DFT results

We ran HSE on the (10-10) TiPdIn surface (P-62m, #189) (11.0 Å thin film) and found that its calculated electronic band gap is 0.0 eV.
When the (001) PdSbF6 surface (Fm-3m, #225) (4.2 Å thin film) is calculated with HISS, the calculated electronic band gap is 0.0 eV.
We ran HSE on the (110) ordered Cd0.75Hg0.25Se surface (Pmn2_1, #31) (11.3 Å thin film) and found that its calculated electronic band gap is 1.9 eV.
When the (010) Sc2CuGe2 surface (C2/m, #12) (8.1 Å thin film) is calculated with vdW-DF3-opt1, the vacuum work function is 4.1 eV.
We ran MACE-MPA-0 (machine-learned potential) on the point defect V_Ag× (site 3 of 7) in AuAg14Zn (Amm2, #38) (32-atom host supercell, chemical potentials taken from the elemental phases) and found that its energy of formation is 0.7 eV.
When the (100) Li2RaSnSe4 surface (I-42m, #121) (10.7 Å thin film) is calculated with HSE, the IP is 6.5 eV.
When a nanosheet of TiS2I2 (C2/m, #12) (1L) is calculated with HSE06+D3, the IP is 6.4 eV.
When Ca3Sb2P (P63) is calculated with DFT-LDA, the E_f is -1.0 eV/atom.
We ran HSE on the (001) BaWO4 surface (P2_1/m, #11) (7.3 Å thin film) and found that its calculated smallest direct gap is 4.084 eV.
We ran MACE-MPA-0 (machine-learned potential) on LaIr2Ge2 (P4/nmm, #129) and found that its mean atomic volume is 19 A^3/atom.
When Cu8Ge (I4/mmm, #139) is calculated with DFT-LDA (remark: doubtful: it includes the strain energy of another functional's geometry), the E_f is 0.0 eV/atom.
We ran N12 on a nanosheet of CaPb2Br6 and found that its electron affinity is 3.6 eV.